Computed values

Sr4Au3Sb (space group I4/mmm), +2% biaxial strain in the (001) plane by r2SCAN+SOC => N(E) within ~0.2 eV of EF 0.464 states/eV per atom, elastic strain energy 5.685 meV atom⁻¹, avg. in-plane stress (+ = tension) 1.580 GPa
Sr2LaSnO (space group P4/mmm) by DFT-PBEsol => N(E) within ~0.2 eV of EF 0.477 states/eV per atom, Hill shear modulus 38.66 GPa, Young's modulus (Voigt–Reuss–Hill average) 94.95 GPa, elastic modulus C11 105.8 GPa, elastic modulus C12 27.93 GPa, elastic modulus C13 34.40 GPa
CdAg3 (space group Pm-3m) by DFT-HSE06 => N(E) within ~0.2 eV of EF 0.222 states/eV per atom, mean Fermi velocity ⟨vF⟩ 16.17 10⁵ m/s
Rh3Co4Ru (space group Cm) by DFT-r2SCAN => N(E) within ~0.2 eV of EF 0.913 states/eV per atom, spin polarization near the Fermi level -35.17 %, highest spin magnetic moment among all atomic sites 2.219 Bohr magnetons
Co2HfSi2 (space group I4/mmm), +3% uniaxial strain along [110] by DFT (LDA) => N(E) within ~0.2 eV of EF 0.612 states/eV per atom
TaIrCuAl5 (space group P3m1) by DFT-r2SCAN => N(E) within ~0.2 eV of EF 0.407 states/eV per atom
TiZrTaSe6 (space group P3m1), +1.5% biaxial strain in the (0001) plane by DFT-HSE06 => N(E) within ~0.2 eV of EF 0.309 states/eV per atom
ordered Mg0.4Hg0.6Se0.2Te0.8 (space group Immm) by vdW-DF2 => N(E) within ~0.2 eV of EF 0.427 states/eV per atom
SrHg2Ga2 (space group P4/nmm) by revTPSS => N(E) within ~0.2 eV of EF 0.364 states/eV per atom
BaZn2Bi2 (space group I4/mmm) by WC => N(E) within ~0.2 eV of EF 0.271 states/eV per atom
Ni6AgAl2 (space group Fmmm), on the lattice of Pd6AgAl2 by HSE12s => N(E) within ~0.2 eV of EF 0.517 states/eV per atom
V5Ga4 (space group I4/mmm), +0.75% biaxial strain in the (001) plane by DFT-PBEsol => N(E) within ~0.2 eV of EF 0.538 states/eV per atom, elastic strain energy 0.800 meV atom⁻¹, avg. in-plane stress (+ = tension) 1.318 GPa
BaCa2Pb (space group Cmcm) by WC => N(E) within ~0.2 eV of EF 0.571 states/eV per atom
TaTi2SiC4 (space group P3m1), -4.5% biaxial strain in the (10-10) plane by DFT (LDA) => N(E) within ~0.2 eV of EF 0.273 states/eV per atom
Au4Cu (space group I4/mmm) by WC => N(E) within ~0.2 eV of EF 0.306 states/eV per atom
L12 Fe3Ga (space group Pm-3m), +1.5% uniaxial strain along [111], other dimensions held by DFT-r2SCAN => N(E) within ~0.2 eV of EF 0.425 states/eV per atom, mean Fermi velocity ⟨vF⟩ 3.560 10⁵ m/s, spin polarization near the Fermi level -35.79 %, highest spin magnetic moment among all atomic sites 2.594 Bohr magnetons, elastic strain energy 2.409 meV atom⁻¹, σ (uniaxial, tension positive) 4.745 GPa; vs experiment: unstrained Fe3Ga (Fm-3m): ordered moment = 1.5 μB (for Fe, 298 K, site A)
LiZnGe (space group P63/mmc) by r2SCAN+SOC => N(E) within ~0.2 eV of EF 0.211 states/eV per atom
VWTa2C4 (space group R-3m) by DFT-PBEsol => N(E) within ~0.2 eV of EF 0.359 states/eV per atom
LuPo (space group Fm-3m) by DFT-r2SCAN => N(E) within ~0.2 eV of EF 0.650 states/eV per atom, mean Fermi velocity ⟨vF⟩ 7.124 10⁵ m/s
W2ReS3Se3 (space group Cm) by rVV10 => N(E) within ~0.2 eV of EF 0.550 states/eV per atom
ScPd6Sb (space group P4/mmm), +2.4% biaxial strain in the (100) plane by DFT-PBEsol => N(E) within ~0.2 eV of EF 0.338 states/eV per atom, elastic strain energy 16.22 meV atom⁻¹, avg. in-plane stress (+ = tension) 6.762 GPa
Fe2Pt (space group P-3m1), at 5 GPa by DFT-PBEsol => N(E) within ~0.2 eV of EF 1.204 states/eV per atom, spin polarization near the Fermi level -75.27 %, highest spin magnetic moment among all atomic sites 2.833 Bohr magnetons
TiFe4In (space group F-43m), +2.4% biaxial strain in the (111) plane by OFR2 (remark: doubtful) => N(E) within ~0.2 eV of EF 0.625 states/eV per atom, spin polarization near the Fermi level 10.51 %, highest spin magnetic moment among all atomic sites 1.965 Bohr magnetons
ZrNiSi3 (space group Cmmm) by BEEF-vdW => N(E) within ~0.2 eV of EF 0.214 states/eV per atom